r2SCAN+rVV10//rev-vdW-DF2 run on the reaction SiClI* → SiCl* + I* on Si-terminated C54-TiSi2(111) (remark: the same calculation in rev-vdW-DF2 missed its lab check) finished: barrier height from the adsorbed reactant to the transition state = 0.56 eV
DFT (r2SCAN) run on Ga vacancy with added H near the interface of amorphous SiO2 on amorphous InGaZnO4 (model 2), 2.4 Å into the amorphous InGaZnO4 from interface 1 (remark: one site in one model; includes a wider rearrangement of the stack; not checked against measurements) finished: detachment energy of hydrogen as a free atom, with the charge state staying at -2 = 4.55 eV, E_bind of H (isolated-atom reference, positive = stable against loss of the atom), E_F at the amorphous InGaZnO4 VBM = 4.76 eV
ωB97M-V//r2SCAN+rVV10 run on Si(nPr)(OMe)3 adsorbed on amorphous SiO2 with 2.1 OSiMe3 and 2.1 OH per nm², coverage 0.69 per nm², intact (remark: not checked against measurements; one small patch, and a learned potential made the glass; the surface is metastable, as it has a lower form) finished: binding energy to the surface (negative if bound) = -0.95 eV
scalar-relativistic LDA run on isolated neutral Te–I atom pair, lowest electronic state found, head-on collision, by centre-of-mass energy (remark: not checked against measurements) finished: turning-point distance for a collision energy of 1 eV = 2.078 angstrom, turning-point distance for a collision energy of 3 eV = 1.999 angstrom, turning-point distance for a collision energy of 10 eV = 1.830 angstrom, turning-point distance for a collision energy of 30 eV = 1.597 angstrom, turning-point distance for a collision energy of 100 eV = 1.288 angstrom, turning-point distance for a collision energy of 300 eV = 1.015 angstrom
HSE06 on r2SCAN geometries run on amorphous oxide of Ga and Zn in the atomic ratio 1:5, O atom (bonded to 4 Zn; 3.81 Å from the defect) at an O vacancy (charge 0; the missing O was bonded to 4 Zn; nearest metals Zn at 1.5 Å, Zn at 1.6 Å, Zn at 2.3 Å, Zn at 2.4 Å and Zn at 3.6 Å) (remark: such values missed their lab check; a learned potential made the glass) finished: ¹⁷O C_Q = -3.80 MHz
DFT (LDA) run on monoclinic Hf0.5Zr0.5O2, space group P21/c, anion-doped with nitrogen (9.38% of anion sites) and containing 4.69% compensating oxygen vacancies, stress-free, one quasi-random Hf16Zr16O55N6 cell (remark: not checked against measurements) finished: theoretical electronic band gap (counting any defect levels) = 3.32 eV
rev-vdW-DF2 on r2SCAN+rVV10 geometries run on phosphosilicate glass (PSG) with P:Si = 1:8 (Si32P4O74 model), reaction P-O + NH3 → P-NH2 + H-O of one molecule with one P-O bond, at one 1.59 Å bond picked for a low transition state, with the attacked P bonded to 4 O, and the leaving O to 2 P at an angle of 132° to the bond (remark: barely checked against measurements; the glass is a bond-switching model; probably about 0.2 eV too low, to judge by coupled cluster on molecules; the highest of 2 saddles; a higher saddle may lie on the way) finished: transition-state energy relative to the gas-phase molecule and pristine glass = 0.92 eV, barrier to reaction from the molecule's energetically most favourable state beside the bond = 1.17 eV
DFT (r2SCAN) run on amorphous In2O3, O atom (bonded to 3 In at 2.02 to 2.16 Å), defect-free, quenched sample 1 (remark: such values missed their lab check; a learned potential made the glass) finished: ¹⁷O C_Q = 4.58 MHz, electric field gradient asymmetry parameter = 0.18
r2SCAN on HSE06 geometries run on B4 ZnO, substitutional Mn on the Zn site, charge +2, spin 3/2, about Cs symmetry, nucleus: O with 1 Mn at 1.77 Å and 3 Zn at 2.13 to 2.14 Å, 1.77 Å from the atom with the most spin (remark: in a test radical the isotropic part was over 25% off the all-electron value) finished: ¹⁷O A_iso = -4.48 MHz, anisotropic ¹⁷O hyperfine coupling constant b (A∥ = a + 2b) = 5.87 MHz
one-shot HSE06 on r2SCAN+rVV10 orbitals and geometries run on a free-standing (110) film of 4 cation layers cut from rutile (P42/mnm) SnO2, at +2% biaxial strain, bare (remark: not checked against measurements) finished: γ_surf (mean of both faces, relative to the equally strained crystal) = 1.21 J/m^2, energy relative to the bulk rutile (P42/mnm) phase without strain = 480.6 meV per cation, energy of the equally strained crystal that it was cut from relative to the bulk rutile (P42/mnm) phase without strain = 57.1 meV per cation
r2SCAN ΔSCF run on diamond cubic Si, C–N defect pair (C_Si–N_Si), charge -1, atom: Si with 1 N at 1.83 Å and 3 Si at 2.36 to 2.42 Å, 1.8 Å from the defect (remark: such values missed their lab check; one k-point can split like atoms by about 0.3 eV; the frozen core may make Si's shifts 10 to 20% too large) finished: Si 2p binding energy shift with respect to the pristine bulk = 0.66 eV, initial-state component of the silicon 2p XPS chemical shift, referenced to the defect-free host = 0.58 eV, ΔE_B(Si 2p) due to final-state effects (vs. the pristine host) = 0.08 eV
r2SCAN+rVV10 run on clean (110) surface of molybdenum, C atom (in C2H6N; bonded to 3 H and N; one of 2 alike) of the adsorbed product of the step Hf(NMe2)4 → Hf(NMe2)3* + NMe2*, coverage 0.89 per nm² (remark: the product may have lower forms) finished: bonded C–H distance = 1.10 angstrom, bonded C–N distance = 1.47 angstrom, height z (z = 0 at the top heavy atom of the adsorbate-free surface) = 2.8 angstrom